Compound, System, Functional, Atoms-in-molecules (AIM) charge on Ru in the ground state [e], Bader charge of Ru with the core hole (hole charge included) [e]
bare Ru(0001) slab, "surface Ru atom (bonded to H and 9 Ru; level with the adsorbate-free surface's top heavy atom) beside intact adsorbed Zr(NEtMe)4, adsorbate coverage of 0.63 per nm²", r2SCAN on r2SCAN+rVV10 geometries, -0.01, -0.28